We ran DFT (PBE) on a (010)-cut slab of CuCoSi2 (~12 Å thick, indexed on the ordered crystal's axes) and found that its lattice constant a is 3.357 Å, its lattice constant b is 5.246 Å, its mean distance to the nearest neighbour is 2.316 Å and its height between the outermost atoms is 10.26 Å.
We ran DFT (PBEsol) on InAl3P3As (Amm2) and found that its energy of mixing from In4P3As and Al4P3As in the Amm2 structure is 19.55 meV/atom.
When Ge2CO2 (I-4m2) is calculated with PBEsol+D3(BJ) (remark: doubtful: it includes the strain energy of another functional's geometry), the energy of formation is -0.70 eV per atom.
When bulk ZnO (P63mc) is measured, the band gap is 3.34 eV. We ran PBEsol+D3(BJ) on ZnO(100) (P4_2/mnm) (11.0 Å slab) and found that its calculated smallest direct gap is 1.230 eV.